| Formula | Space group | Theory | Remark | Formation energy [eV per atom] |
|---|---|---|---|---|
| WAlC₂ | P3m1 | LAK | - | 0.25 |
| Cu₂InGaO₄ | C2/m | r2SCAN | - | -1.39 |
| Ca₄AsS₂Cl | I4/mmm | r2SCAN | - | -2.20 |
| Ba₄Pb₂BiAsSb₂ | Pm | AM05 | doubtful: it includes the strain energy of another functional's geometry | -0.70 |
| LiYSeTe | P3m1 | PET-MAD-S 1.6 (machine-learned potential) | - | -1.75 |
| SrPtSi₃ | I4mm | AM05 | - | -0.74 |
| HfGe | Cmcm | r2SCAN | - | -0.67 |
| SrSbH | R3m | PBEsol | - | -0.57 |
| Ta₃Ru₄Cu | Pmmm | r2SCAN | - | -0.35 |
| Cs₃KH₄O₄ | P1 | LDA | doubtful: it includes the strain energy of another functional's geometry | -1.55 |
| NbW₂Pd₃ | P4/mmm | PBEsol | - | -0.07 |
| Ca₂Au₂AsP | P3m1 | HSE06 | doubtful | -0.93 |
| LaScGa2 | Fm-3m | LDA | - | -0.56 |
| MgVPd₂ | P4/mmm | optB86b-vdW | doubtful: it includes the strain energy of another functional's geometry | -0.40 |
| Ba₂MgBi₂ | Cmc2₁ | r2SCAN+D3(BJ) | - | -1.02 |
| RbKCdS₂ | I4̄m2 | PET-OMat-S (machine-learned potential) | - | -0.73 |